Calculated properties

With PET-OMAD-S (machine-learned potential), we obtain for a neutral vacancy on the C sublattice (site 6 of 6) in Ta$_3$NbV$_2$C$_6$ (space group P3m1) (48 atoms per supercell, pure elements as reference) a defect formation energy of -0.36 eV.

With PBEsol, we obtain for neutral interstitial Cd in ordered Cd$_{0.5}$Hg$_{0.5}$Se (space group I$\bar{4}$2d) (32 atoms per supercell, pure elements as reference) a defect formation energy of 0.99 eV.

Calculations on a neutral vacancy on the Ti sublattice in Ti$_2$RuRh (space group Fm$\bar{3}$m) (32 atoms per supercell, pure elements as reference) with MACE-MPA-0 (machine-learned potential) yield a defect formation energy of 2.25 eV.

With r2SCAN, we obtain for a neutral vacancy on the Rb sublattice (site 1 of 2) in Rb$_3$LaCl$_6$ (space group R$\bar{3}$) (30 atoms per supercell, pure elements as reference) (remark: doubtful: it includes the strain energy of another functional's geometry) a defect formation energy of 5.70 eV.